DFT results

Crystal, Space group, System, Theory, Result
orthorhombic In₂Al₂NAs₃, Amm2, "neutral indium-site vacancy (next to 2 As and 2 N), 32-atom cell, from the pure elements", DFT (PBEsol), ΔE_f 2.0 eV
rhombohedral yttrium zirconium phosphide YZrP₂, R-3m, "neutral interstitial phosphorus, 28-atom cell", hybrid DFT (HSE06), DOS near E_F (about ±0.4 eV) 0.301 states/eV per atom